crystal; space group; system; functional; avg. 1NN radial relaxation around the defect (+ outward, − inward) [Å]; maximum host-atom displacement Δr_max [Å]
ordered Ga₃.₅Al₀.₅N₃P; Cm, no. 8; neutral aluminum antisite on the gallium site (site 6 of 7), 32-atom simulation cell; r2SCAN meta-GGA; -0.031; 0.041
AgCu2Al; P4mm; neutral Ag-on-Cu antisite (8-fold site), 32-atom cell; r2SCAN meta-GGA; 0.088; 0.118